Calculated properties

compound	case	method	remark	SAM formation energy per molecule vs the unfunctionalized surface and gas-phase precursor (negative if exothermic) [eV]
uncovered (110) surface of GeO₂ with the rutile structure	ordered monolayer of the phosphonic acid C18H39O3P (R-PO(OH)2 → RPO3H* + H*, R = octadecyl, H* on a surface anion), 3-molecule cell, 4.2 molecules/nm²	optB88-vdW on rev-vdW-DF2 geometries	not checked against measurements; sensitive to the slab's thickness; not every molecule is bonded to the surface; protons moved, so the layer isn't quite the equation's product	-4.55